Calculations on cadmium diarsenide (CdAs2) (space group I4122) (temperature: 300) with r2SCAN+rVV10 yield a r2SCAN Boltzmann-transport lattice thermal conductivity κl along the best-conducting direction at 300 K of 5.51 W/m-K, a Tr(κL)/3 of the isotopically pure material at 300 K (BTE, r2SCAN functional) of 3.68 W/m-K, a 4-phonon to total scattering rate ratio for heat-carrying modes (phonon BTE, r2SCAN, 300 K) of 11.0 %, a phonon MFP at 50% of cumulative κL at 300 K from the Boltzmann transport equation with r2SCAN of 63.8 nm, a κL along a at 300 K (BTE, r2SCAN) of 2.72 W/m-K and a b-axis κl at T = 300 K obtained by solving the BTE with the r²SCAN functional of 2.72 W/m-K.
With r²SCAN, we obtain for RuSi2 (space group Cmce) (temperature: 300) a r2SCAN Boltzmann-transport lattice thermal conductivity κl along the best-conducting direction at 300 K of 21.38 W/m-K, a Tr(κL)/3 of the isotopically pure material at 300 K (BTE, r2SCAN functional) of 21.02 W/m-K, a 4-phonon to total scattering rate ratio for heat-carrying modes (phonon BTE, r2SCAN, 300 K) of 2.0 %, a phonon MFP at 50% of cumulative κL at 300 K from the Boltzmann transport equation with r2SCAN of 65.1 nm, a κL along a at 300 K (BTE, r2SCAN) of 21.38 W/m-K and a b-axis κl at T = 300 K obtained by solving the BTE with the r²SCAN functional of 19.62 W/m-K.
Calculations on rhodium diarsenide (RhAs2) (space group P21/c) (temperature: 300) with r2SCAN+rVV10 yield a r2SCAN Boltzmann-transport lattice thermal conductivity κl along the best-conducting direction at 300 K of 32.60 W/m-K, a Tr(κL)/3 of the isotopically pure material at 300 K (BTE, r2SCAN functional) of 30.35 W/m-K, a 4-phonon to total scattering rate ratio for heat-carrying modes (phonon BTE, r2SCAN, 300 K) of 4.4 %, a phonon MFP at 50% of cumulative κL at 300 K from the Boltzmann transport equation with r2SCAN of 86.7 nm, a κL along a at 300 K (BTE, r2SCAN) of 28.82 W/m-K and a b-axis κl at T = 300 K obtained by solving the BTE with the r²SCAN functional of 32.60 W/m-K.
Calculations on Y5GaSe5 (space group C2/m) (temperature: 300) with r²SCAN (remark: without scattering by electrons; metallic, and in good metals electrons carry most of the heat; the lattice part leaves out scattering by electrons, so may be too high) yield a r2SCAN Boltzmann-transport lattice thermal conductivity κl along the best-conducting direction at 300 K of 9.25 W/m-K, a Tr(κL)/3 of the isotopically pure material at 300 K (BTE, r2SCAN functional) of 7.38 W/m-K, a κL along a at 300 K (BTE, r2SCAN) of 5.79 W/m-K, a b-axis κl at T = 300 K obtained by solving the BTE with the r²SCAN functional of 9.25 W/m-K and a lattice thermal conductivity κL in the c direction at 300 K from the phonon BTE with the r2SCAN functional of 6.32 W/m-K.
In the lab, TiN (Fm-3m) shows a thermal conductivity of 29.3 W/(m K) and a thermal conductivity of 29.1 W/(m K) (fcc). With r²SCAN, we obtain for rock-salt TiN (space group Fm-3m) (temperature: 300, grain: 5) (remark: without scattering by electrons; metallic, and in good metals electrons carry most of the heat; the lattice part leaves out scattering by electrons, so may be too high) a r2SCAN Boltzmann-transport lattice thermal conductivity κl along the best-conducting direction at 300 K of 90.20 W/m-K, a Tr(κL)/3 of the isotopically pure material at 300 K (BTE, r2SCAN functional) of 126.27 W/m-K, a κL along a at 300 K (BTE, r2SCAN) of 90.20 W/m-K, a b-axis κl at T = 300 K obtained by solving the BTE with the r²SCAN functional of 90.20 W/m-K and a lattice thermal conductivity κL in the c direction at 300 K from the phonon BTE with the r2SCAN functional of 90.20 W/m-K.
With r²SCAN, we obtain for ScAsTe (space group Pnma) (temperature: 300) a r2SCAN Boltzmann-transport lattice thermal conductivity κl along the best-conducting direction at 300 K of 5.76 W/m-K, a Tr(κL)/3 of the isotopically pure material at 300 K (BTE, r2SCAN functional) of 4.55 W/m-K, a 4-phonon to total scattering rate ratio for heat-carrying modes (phonon BTE, r2SCAN, 300 K) of 4.1 %, a phonon MFP at 50% of cumulative κL at 300 K from the Boltzmann transport equation with r2SCAN of 27.3 nm, a κL along a at 300 K (BTE, r2SCAN) of 4.34 W/m-K and a b-axis κl at T = 300 K obtained by solving the BTE with the r²SCAN functional of 5.76 W/m-K.